GaCa$_3$O (No. 221) by DFT-r2SCAN => mean atomic volume 21.7 Å³/atom
cation-ordered wurtzite WZn$_3$N$_4$ by DFT-HSE06 => mean atomic volume 12.3 Å³/atom
α-Rh$_2$O$_3$ by DFT-r2SCAN => mean atomic volume 10.6 Å³/atom
Al$_{16}$InSb$_{15}$O$_{48}$ (No. 146) by optB86b-vdW => mean atomic volume 14.1 Å³/atom
In$_3$Ir$_2$Sc$_3$ (No. 189) by DFT-r2SCAN => mean atomic volume 19.7 Å³/atom
SnSr$_6$O$_8$ (No. 225) by DFT-r2SCAN => mean atomic volume 17.4 Å³/atom
IrMgO$_4$ (No. 65) by PBE0 => mean atomic volume 10.8 Å³/atom
Al$_7$In$_8$Cu$_{16}$BiSe$_{16}$S$_{16}$ (No. 1) by r²SCANh => mean atomic volume 21.7 Å³/atom